Calculated properties

TASK predicts that oxygen interstitial close to the SiO2/Si3N4 interface (0.5 Å into the amorphous Si3N4 from interface 1, bonded to 2 Si at charge +1, bonded to 2 Si at charge -2) (remark: one site in one model; shallow levels aren't counted; the defect moves or rebonds away from this site; its depth differs with its charge) has an equilibrium charge state for E_F = E_VBM of a-Si3N4 of 0.00 e and a stable charge state at the CBM of amorphous Si3N4 of -2 e.